crystal & space group & theory & remark & net magnetization [μB per atom] \\
\hline
AgBiO$_{2}$ & Aem2 & optB86b-vdW & - & 0.00 \\
Au$_{3}$HfSc$_{2}$ & P2$_{1}$/m & r2SCAN meta-GGA & - & 0.00 \\
PrRbSe$_{4}$ & I4/mcm & r2SCAN+rVV10 & 4f moments left out & 0.00 \\
K$_{2}$LiO$_{4}$V & Cmc2$_{1}$ & r2SCAN meta-GGA & - & 0.00 \\
Ga$_{2}$HgTe$_{2}$ & P$\bar{6}$m2 & r2SCAN+rVV10 & - & 0.00 \\
Be$_{3}$CrN$_{4}$ & P$\bar{4}$3m & r2SCAN meta-GGA & - & 0.00 \\
BO$_{4}$V & P2/c & r2SCAN meta-GGA & - & 0.00 \\
Be$_{8}$Si$_{3}$ & Ibam & r2SCAN meta-GGA & - & 0.00 \\